First-principles data

cubic BN, (1 1 0) surface, 5.1 Å thick film
functional: DFT (r2SCAN)
remark: doubtful: it includes the strain energy of another functional's geometry
surface energy per unit area: 2.84 J/m2